First-principles data

CoCuZn4Hg4 in Cmm2, -1.2% uniaxial strain along [100]; GGA-PBE; volume: 21 Å³/atom